First-principles data

transition-state theory with Eckart tunneling on PW6B95-D3(BJ)//ωB97X-D3(BJ) predicts that the gas-phase proton-transfer reaction Hf(CH3O)4 + HI → Hf(CH3O)3I + CH3OH (remark: the same calculation in ωB97M-V missed its lab check on rates; overstated, as the saddle lies below the reactants) has a base-10 logarithm of the limiting high-pressure rate constant k∞ in cm³ molecule⁻¹ s⁻¹ at 100 °C of -12.1, a base-10 logarithm of the limiting high-pressure rate constant k∞ in cm³ molecule⁻¹ s⁻¹ at 200 °C of -12.4, a base-10 logarithm of the limiting high-pressure rate constant k∞ in cm³ molecule⁻¹ s⁻¹ at 300 °C of -12.5 and a base-10 logarithm of the limiting high-pressure rate constant k∞ in cm³ molecule⁻¹ s⁻¹ at 400 °C of -12.5.

harmonic transition-state theory on r2SCAN+rVV10//rev-vdW-DF2 gives CHCHCH(ads) → C2H2(ads) + CH(ads) on mixed-terminated (Co/Si) CoSi2(110) (remark: the same calculation in rev-vdW-DF2 missed its lab check on barriers; the barrier may be too low, as DFT didn't follow the whole path; a much lower path may exist) a log10 k_fwd (s⁻¹) at 200 °C of -10.1, a log10 k_fwd (s⁻¹) at 300 °C of -5.9, a log10 k_fwd (s⁻¹) at 400 °C of -3.0 and a log10 of the reverse rate constant in s⁻¹ at 300 °C, per site at unit coverages of -1.0.